Simulation summary

Compound & Symmetry & Method & Average volume per atom [Å³/atom] \\
\hline
PaVO$_{5}$ & Pma2, No. 28 & r2SCAN+U & 13.5 \\